Calculated properties

We ran DFT-HSE06 on V substituting for Hf (site 2 of 2) in Hf2ZrTi3N6 in P3m1 (1 in 8) (remark: doubtful: the average over energy may be far from the value at the Fermi level itself, and can even change the other way) and found that its DOS near EF (about ±0.4 eV) is 0.249 states/eV per atom.
When Ti2Mo in I4/mmm is calculated with DFT-PBEsol, the DOS near EF (about ±0.2 eV) is 1.640 states/eV per atom and the average electron speed at the Fermi level is 2.656 10⁵ m/s.
When the (010) trivanadium tetrasulfide surface in C2/m (4.8 Å thick film) is calculated with DFT-r2SCAN (remark: not the ground state), the net spin moment is 0.4 μ_B/atom.
When the (100) Pt₄Pd₄Bi surface in I4/mmm (4.2 Å thick film) is calculated with r²SCAN+SOC (remark: doubtful: it includes the strain energy of another functional's geometry), the surface energy per unit area is 1.7 J m⁻².
When Li substituting for Zn (site 1 of 3) in CaZn7O8 in P3m1 (14.3% Li) is calculated with DFT-HSE06 (remark: doubtful: the moment doesn't fit the electron count, so bands are partly filled on this k-mesh), the calculated largest gap near EF is 2.898 eV, the calculated E_LUMO − E_HOMO is 0.000 eV, the net spin magnetic moment per cell is 0.833 Bohr magnetons and the max. atomic spin moment ms is 0.131 Bohr magnetons.
When aluminum incorporated on the gallium sublattice (site 3 of 5) in In₃Ga₅TeSe₇ in P3m1 (on 1 of 15 sublattice sites) is calculated with r²SCANh, the calculated E_LUMO − E_HOMO is 0.558 eV.
We ran DFT-HSE06 on Ca2MoWO8 in P2/c and found that its calculated energy band gap is 5.0 eV.
We ran HSE12s on bismuth incorporated on the tin sublattice (site 1 of 3) in LaPtSn₂ in P2₁/m (on 1 of 16 sublattice sites) and found that its DOS near EF (about ±0.4 eV) is 0.291 states/eV per atom.
We ran PET-MAD-S 1.6 (machine-learned potential) on lead incorporated on the titanium sublattice in CaTi₂O₄ in Cmcm (on 1 of 12 sublattice sites) and found that its substitution energy E_sub is 5.7 eV.
When the (100) HfZr₂N surface in Cmc2₁ (6.4 Å thick film) is calculated with DFT-PBEsol, the work function is 3.2 eV.
When germanium incorporated on the oxygen sublattice in LiLa₂FeO₆ in R3̄ (on 1 of 24 sublattice sites) is calculated with DFT-PBEsol (remark: not the ground state), the calculated E_LUMO − E_HOMO is 0.020 eV.
When CaPd2Au4 in I4/mmm is calculated with DFT-HSE06 (remark: doubtful: it includes the strain energy of another functional's geometry), the enthalpy of formation is -0.4 eV/atom.
When a neutral Ir-on-Zn antisite (14-fold site) in Y5IrZn4 in P4/mmm (40-atom cell, from the pure elements) is calculated with DFT-r2SCAN, the E_form is -1.1 eV.
We ran DFT-PBEsol on the (110) TiAuAl surface in F4̄3m (10.7 Å thick film) and found that its work function is 4.2 eV.
When the (110) PdAuSn surface in I4mm (7.5 Å thick film) is calculated with DFT-r2SCAN, the average nearest-neighbor distance ⟨dNN⟩ is 2.771 Å, the z_max − z_min of the slab's atomic positions is 5.219 Å and the shortest nearest-neighbor distance is 2.726 Å.
When ScW₅ in C2/m is calculated with DFT-r2SCAN, the enthalpy of formation is 0.1 eV/atom.
When a neutral Ta interstitial in TaNb2MoS8 in Cm (24-atom cell) is calculated with r²SCAN+D3(BJ) (remark: doubtful: the cells may differ in a second way, such as a distortion that only some of them made, so their differences needn't come from the stated change), the maximum change in position of a host atom is 3.086 Å.
When the (100) surface of Pt2NiCu3 in C2/m (11.7 Å film) is calculated with DFT-HSE06, the work function is 4.6 eV.
We ran HSEsol on the (110) surface of ZrTiPd2 in P4/mmm (6.5 Å film) and found that its calculated energy band gap is 0.0 eV.
When the (101̄0) Ru₅Co surface in R32 (8.0 Å thick film) is calculated with DFT-HSE06, the calculated energy band gap is 0.0 eV.
We ran LDA (VWN) on MnCrIr6 in P-6m2 and found that its calculated energy band gap is 0.0 eV.
We ran AM05 on the (001) K₂TlVSe₄ surface in I4̄2m (19.1 Å thick film) (remark: doubtful: it includes the strain energy of another functional's geometry) and found that its surface energy per unit area is 0.2 J m⁻².
We ran DFT-HSE06 on Te substituting for Br in Ba2HgO2Br2 in C2/m (1 in 8) and found that its calculated largest gap near EF is 2.251 eV, its calculated E_LUMO − E_HOMO is 1.178 eV, its net spin magnetic moment per cell is 1 Bohr magnetons and its max. atomic spin moment ms is 0.585 Bohr magnetons.
We ran DFT-r2SCAN on Co₂Cu₂Al in I4/mmm (remark: doubtful: it relaxed to a cell whose proportions differ from the given one's by over 8%) and found that its net spin moment is 0.6 μ_B/atom.